We ran DFT-r2SCAN on monoclinic LiMg₂GeP₃ in Cc and found that its rigidity modulus is 35 GPa and its E is 88 GPa.

When trigonal Sc₅O₄ in P3̄m1 is calculated with DFT-r2SCAN, the crystallographic density D_x is 4.27 g/cc, the E_hull (compound itself excluded from the hull) is 69 meV atom⁻¹, the atomisation energy per atom is 6.29 eV atom⁻¹ and the density of states at the Fermi level is 0.56 per eV per atom.